[rev-vdW-DF2] NbAsP (Cm): E_mix (ref. NbAs₂ and NbP₂, both C2/m) = 20.34 meV/atom